Calculated properties

## BiS2 in P21, (101) surface, ending in S over Bi, from the bulk band edges
DFT-HSE06 results
IP: 5.67 eV